DFT results

r2SCAN meta-GGA run on oxyapatite (Ca₁₀O(PO₄)₆) finished: powder SHG coefficient = 0.73 pm/V, largest nonlinear optical coefficient d with fundamental and second harmonic polarised in the same direction = 1.06 pm/V, Miller's delta = 0.125 pm/V
r2SCAN meta-GGA run on Cu₂InAlS₄ (I-4) finished: powder SHG coefficient = 13.2 pm/V, largest nonlinear optical coefficient d with fundamental and second harmonic polarised in the same direction = 18.0 pm/V, Miller's delta = 0.064 pm/V